{"formula": "PF₂_ad → PF_ad + F_ad on δ-Ni₂Si (100) (Ni-terminated, axes b < a < c)", "xc": "rev-vdW-DF2", "breaking P-F bond distance at the TS [angstrom]": 1.98, "transition-state imaginary-mode wavenumber with immobile slab atoms, sign dropped [cm^-1]": 239, "transition-state net Bader charge of the adsorbate [e]": -0.53, "ZPE correction to E_a,fwd [eV]": -0.03}